First-principles data

| Compound | System | Theory | Final length of the Al-N bond formed in the reaction [Å] | Final length of the H-O bond formed in the reaction [Å] |
|---|---|---|---|---|
| α-cristobalite SiO2(101) with 4.9 single silanols per nm² | reaction O-Al(iBu)2* + NH3 → O-Al(iBu)(NH2)* + isobutane (co-reactant's ligand exchange; following O-H* + Al(iBu)3 → O-Al(iBu)2* + isobutane; the grafted Al is bonded to one O and one OH of the surface), 1.63 nm² cell | r²SCAN+rVV10 | 1.79 | 0.99 |